Relaxed structures from a DFT study of Hf on Si's site next to interstitial F in SiO2 (P3221)

They can include metastable forms and reference structures, such as a clean host or a free molecule. Learned potentials proposed many of the starting structures, and made any amorphous part.

A periodic cell (FHfO96Si47, net moment 1 μB), relaxed in HSE06:
145
Lattice="-12.2981 4.2602 0 -2.4596 -12.7805 0 7.3788 4.2602 10.8321" pbc="T T T"
Si -6.046 -2.035 0.084
Si -1.181 -1.966 0.055
Si -11.014 -1.945 0.086
O -2.147 -6.21 0.527
O -4.623 -10.248 0.574
O -7.094 -6.002 0.649
O -11.99 2.646 0.555
O -12.017 -6.021 0.666
O -9.556 -1.701 0.717
O -7.04 2.495 0.673
O -4.61 -1.801 0.778
O -2.192 -11.061 1.096
O -9.545 -6.796 1.106
O -4.637 -6.79 1.113
O -4.593 1.743 1.105
O -9.53 1.84 1.073
O -7.099 -2.553 1.187
O -12 -2.53 1.225
O -2.099 -2.469 1.291
Si -3.649 -10.813 1.729
Si -1.227 -6.723 1.746
Si -10.991 2.073 1.692
Si -10.984 -6.561 1.779
Si -6.07 -6.509 1.789
Si -8.541 -2.257 1.84
Si -6.023 1.975 1.809
Si -3.568 -2.245 1.926
O -1.714 -8.151 2.313
O -1.764 0.593 2.341
O -11.588 0.707 2.251
O -11.504 -7.949 2.398
O -6.593 -7.879 2.449
O -9.1 -3.627 2.466
O -6.526 0.596 2.477
O -4.007 -3.653 2.567
O -5.94 -5.389 2.941
O 1.38 -1.149 2.932
O -3.596 -9.783 2.967
O -1.342 -5.692 2.969
O -10.871 -5.49 2.972
O -8.415 -1.145 2.992
O -5.926 3.081 2.978
O -3.525 -1.122 3.093
Si -2.632 -8.64 3.553
Si -7.507 -8.515 3.613
Si -9.969 -4.334 3.623
Si -7.474 -0.017 3.635
Si -2.634 0.119 3.611
Si -9.969 4.236 3.576
Si -4.986 -4.315 3.665
Hf -0.273 -4.305 3.736
O -3.557 -7.472 4.16
O -8.488 -7.411 4.244
O -1.399 -2.602 4.213
O 1.394 1.109 4.228
O -3.587 1.266 4.209
O -5.901 -3.165 4.318
O -8.386 1.142 4.272
O -10.963 -3.313 4.352
O -1.7 -9.201 4.742
O 1.214 -5.021 4.712
O -8.965 -4.916 4.741
O -9.028 3.631 4.735
O -4.088 -5.006 4.813
O -6.584 -0.674 4.807
O -1.624 -0.258 4.836
O -4.114 3.723 4.813
Si -3.604 -6.433 5.393
Si -8.512 -6.3 5.412
Si -5.995 -2.023 5.448
Si 1.297 2.214 5.396
Si -8.503 2.272 5.412
Si -3.614 2.327 5.432
Si 1.465 -6.403 5.457
Si -1.18 -1.63 5.549
F -1.09 -4.058 5.596
O 0.354 -1.649 6.011
O 2.743 2.472 6.048
O -2.152 -6.329 6.06
O -7.061 -6.092 6.068
O -9.35 -2.074 6.053
O -4.545 -1.669 6.052
O -7.074 2.547 6.095
O -2.161 2.536 6.089
O -4.632 -6.931 6.53
O 0.285 1.708 6.549
O 0.395 -6.708 6.624
O 2.763 -2.474 6.554
O -4.618 1.807 6.583
O -7.082 6.022 6.564
O -6.893 -2.579 6.669
O -2.1 -2.039 6.78
Si -6.036 -6.558 7.22
Si -1.083 -6.568 7.238
Si 1.317 -2.208 7.2
Si -6.066 2.039 7.247
Si -1.143 2.02 7.229
Si 3.764 2.011 7.205
Si -8.374 -2.407 7.272
Si -3.619 -2.074 7.301
O 0.776 -3.583 7.824
O -4.031 -3.521 7.859
O -6.585 0.649 7.871
O 3.266 0.64 7.88
O -1.705 0.669 7.905
O -1.469 -7.939 7.99
O -8.871 -3.756 7.99
O -4.132 4.922 7.981
O 3.897 -5.462 8.337
O -5.855 -5.363 8.284
O -1.109 -5.355 8.309
O 3.833 3.159 8.332
O 1.382 -1.1 8.368
O -5.994 3.146 8.418
O -0.98 3.139 8.375
O -3.694 -0.992 8.491
Si 2.311 -8.525 9.037
Si -4.964 -4.221 8.976
Si -0.166 -4.226 8.965
Si -7.52 -0.031 8.994
Si 2.346 0.003 9.036
Si -2.642 0.08 9.081
Si -0.041 4.246 9.071
Si -5.098 4.293 9.105
O 1.389 -7.321 9.574
O 3.757 -3.205 9.606
O -1.077 -3.072 9.621
O -5.941 -3.134 9.653
O 1.444 1.134 9.736
O -3.528 1.251 9.72
O -6.061 5.422 9.735
O -0.987 5.41 9.655
O 0.748 -4.862 10.136
O -4.007 -4.85 10.11
O 3.288 -0.674 10.152
O -6.588 -0.637 10.163
O -1.7 -0.594 10.203
O 0.814 3.608 10.281
O 5.543 3.631 10.297
O -4.198 3.687 10.297
Si 1.298 -6.236 10.765
Si 3.745 -2.088 10.767
Si -6.069 -2.018 10.811
Si -1.159 -1.986 10.808
Si -1.085 6.549 10.791
